{"compound": "wurtzite ZnO(10-10) face after fluorination to 11.9 F atoms per nm²", "system": "surface Zn atom (bonded to 2 F and O, and to F of the adsorbate; 1.1 Å below the adsorbate-free surface's top heavy atom) beside reacted F2 (split into 2 × F (on Zn)), areal coverage of 0.75 per square nanometer", "method": "HSE06 ΔSCF on r²SCAN+rVV10 geometries", "remark": "its lab check passed, but had no case like this; the surface is metastable, as it has a lower form; its calibration, in a metal, may not carry over; other products may be lower", "core-level Zn 2p3/2 binding energy (from the vacuum level of the adsorbate-free surface, calibrated to one measured line) [eV]": 1029.28}